DFT results

Q: What does r2SCAN+rVV10 give for monoclinic Pd₂SSe₃ [P2₁, No. 4]?
A: The volumetric mass density is 6.28 g/cm3 and the formation energy with respect to competing phases is 16 meV/atom.